LAK gives GePbCSn in P3m1, trigonal an average DOS within approximately ±0.2 eV of the Fermi level of 0.328 states/eV per atom.